DFT results

DFT (r2SCAN) gives Cd1 O6 Pb2 W1 [#44] (remark: doubtful) a directional harmonic mean hole mass ⟨1/m_h*⟩⁻¹ of 1.683 m_0.